| Compound | Case | Method | Remark | Bottom of the ALD process temperature window, scan of 50–400 °C [°C] |
|---|---|---|---|---|
| Rh growth on Rh(100) by thermal ALD with the Rh(C<sub>2</sub>H<sub>4</sub>)<sub>2</sub>(acac)–O<sub>2</sub>–H<sub>2</sub> pulsing sequence | doses: 10 Pa for 2 s then 100 Pa for 10 s then 100 Pa for 10 s, with 5 s purges, acac: acetylacetonate | a mean-field microkinetic model on r2SCAN+rVV10//rev-vdW-DF2 (worse than guessing on published processes) | this model missed its lab check; the model has no sink for the precursor's carbon, so any that stays limits growth; saturation is unsure, as dense layers rebuild the surface | 75 |
| thermal ALD of Cu on Cu(111) from [Cu(iPr-amd)]2, then chd | doses: 10 Pa for 2 s then 100 Pa for 10 s, with 5 s purges, chd: 1,3-cyclohexadiene, iPr-amd: N,N'-diisopropylacetamidinate | a mean-field microkinetic model on r2SCAN+rVV10//rev-vdW-DF2 (worse than guessing on published processes) | this model missed its lab check; the precursor already loosens a ligand as it lands; the model has no sink for the precursor's carbon, so any that stays limits growth | 50 |
| thermal ALD of CoAl on Al/Co-terminated CoAl(110) from Co(tmeda)Cl2, then Al(N(CH3)2)3, then H2 | doses: 10 Pa for 2 s then 100 Pa for 10 s then 100 Pa for 10 s, with 5 s purges, tmeda: tetramethylethylenediamine | a mean-field microkinetic model on optB88-vdW//rev-vdW-DF2 (worse than guessing on published processes) | this model missed its lab check; the window may not be saturated; the model has no sink for the precursor's carbon, so any that stays limits growth | 350 |
| thermal ALD of Ir on Ir(211) from Ir(EtCp)(cod), then H2 | doses: 10 Pa for 2 s then 100 Pa for 10 s, with 5 s purges, cod: 1,5-cyclooctadiene | a mean-field microkinetic model on rev-vdW-DF2 (worse than guessing on published processes) | this model missed its lab check; every site acts as a step edge in the model; the precursor already loosens a ligand as it lands; the model has no sink for the precursor's carbon, so any that stays limits growth; rests on which adsorbates are assumed to crowd each other; the precursor may go on decomposing, so the real window may end far lower; the film may be impure | 325 |
| thermal ALD of CoSi on Co/Si-terminated CoSi(100) from CoCl2, then SiHCl3, then H2 | doses: 10 Pa for 2 s then 100 Pa for 10 s then 100 Pa for 10 s, with 5 s purges | a mean-field microkinetic model on r2SCAN+rVV10//rev-vdW-DF2 (worse than guessing on published processes) | this model missed its lab check; growth may be false or begin too cold, as the functionals may put it too far downhill; growth from the precursor alone may be false; some by-products' volatility is assumed; the slab's lower magnetic state isn't used | 225 |
| thermal ALD of TiN on N/Ti-terminated TiN(100) from Ti(CH3)2Cp2, then N2H4 | doses: 10 Pa for 2 s then 100 Pa for 10 s, with 5 s purges | a mean-field microkinetic model on rev-vdW-DF2 (worse than guessing on published processes) | this model missed its lab check; the model lacks some of a nitride's states, so a lack of growth may be false; the model has no sink for the precursor's carbon, so any that stays limits growth; the precursor may go on decomposing, so the real window may end far lower; the film may be impure | 325 |
| thermal ALD cycle Co<sub>2</sub>(CO)<sub>8</sub> / purge / O<sub>2</sub> / purge for Co on Co(0001) | doses: 10 Pa for 2 s then 100 Pa for 10 s, with 5 s purges | a mean-field microkinetic model on rev-vdW-DF2 (worse than guessing on published processes) | this model missed its lab check; the growth of metal is probably false, as such processes give oxides; may miss an oxide, with no Hubbard U; the model has no sink for the precursor's carbon, so any that stays limits growth; rests on which adsorbates are assumed to crowd each other; the film may be impure | 50 |